{"compound": "MgO", "space_group": "Fm3̄m", "system": "Mn at the Mg position (Mn_Mg), neutral, 5 unpaired electrons", "method": "DFT-r2SCAN", "distance between Mn and its 6 nearest O neighbours [Å]": 2.16, "Mn–O bond-stretching stiffness for each of the 6 O atoms closest to Mn [eV/Å²]": 2.7}